When Mg6RhAg [I4/mmm] is calculated with MN12-L, the N(E) within ~0.2 eV of E_F is 0.343 states/eV per atom.
When ZrPtSe3Te [P3m1] is calculated with OFR2, the N(E) within ~0.2 eV of E_F is 0.165 states/eV per atom.
When ZrRh2Zn [Fm-3m] (on the lattice of TiRh2Zn) is calculated with WC, the N(E) within ~0.2 eV of E_F is 0.195 states/eV per atom and the ⟨v_F⟩ is 5.248 10⁵ m/s.
We ran PET-OMat-S (machine-learned potential) on GaAl2B2N5 [Imm2] and found that its formation energy is -0.9 eV atom⁻¹.
We ran r²SCAN on Hf2Zr3Zn [P4/mmm] and found that its product of resistivity and electron mean free path along the c direction is 17.69 10⁻¹⁶ Ω m².
We ran r2SCAN+D3(BJ) on β-beryllium oxide (+4.5% strain along [100], no Poisson relaxation) and found that its strain energy is 15.25 meV per atom and its uniaxial tensile stress (negative in compression) is 15.10 GPa.
We ran r²SCAN on CdInGaSe2Te2 [C2] (+2.4% strain along [001], no Poisson relaxation) and found that its average nearest-neighbor distance ⟨d_NN⟩ is 2.559 Å, its shortest In–X distance (X in the first shell) is 2.637 Å and its longest In–X distance (X = first-shell neighbor) is 2.812 Å.
When Au2AsPSe8 [P1] is calculated with rVV10, the shear modulus (VRH average) is 8.04 GPa, the Hill-averaged Young's modulus is 21.15 GPa, the Γ-point frequency of the computational cell's topmost phonon branch is 419.4 cm⁻¹, the mixing energy relative to AuPSe4 and AuAsSe4 in the P-1 structure is 0.118 meV per atom and the VRH Poisson's ratio is 0.316.
We ran GGA-PBEsol on B20 RuGe [P213] (-1% uniaxial strain along [001]) and found that its wavenumber of the lowest-lying optical phonon at the Brillouin zone centre (negative if imaginary) is 116.5 cm⁻¹.
We ran HSE on BeTe [F-43m] (+1.5% biaxial strain in the (111) plane) and found that its calculated band gap E_g is 2.7 eV. Experiment gives unstrained BeTe (F-43m) a band gap of 2.8 eV.
When CsRbKIrBr6 [F-43m] is calculated with PET-OMAD-S (machine-learned potential), the average volume per atom is 34 Å³/atom.
When AlN [F-43m] is calculated with r²SCAN, the lattice constant a is 4.370 Å, the calculated density is 3.262 g/cm^3, the average nearest-neighbor distance ⟨d_NN⟩ is 1.892 Å, the shortest N–X distance (X in the first shell) is 1.892 Å and the longest N–X distance (X = first-shell neighbor) is 1.892 Å. In the lab, AlN (F-43m) shows a = 4.38 Å (zincblende, 298 K). In the lab, AlN (P63mc) shows a density of 3.3 g/cm³ (ceramic, AlN > 97%).